At the r2SCAN+rVV10 level, a single adatom of Au at a step of type A (square microfacet) on Cu(111) shows a distance to the nearest Cu atom at the step's foot of 2.55 Å, an adatom Bader charge at the step's foot of -0.39 e and an absolute Hirshfeld spin moment at the foot of the step of 0.00 μ_B.